anatase TiO2 (space group I41/amd), Mn on Ti's site, charge 0, spin 3/2, about D2d symmetry, nucleus: Ti with 6 O at 1.91 to 1.99 Å, 3.02 Å from the atom with the most spin, mean of 4 alike
functional: DD-PBE0 on HSE06 geometries
remark: not checked against measurements
C_Q(⁴⁷Ti): 7.32 MHz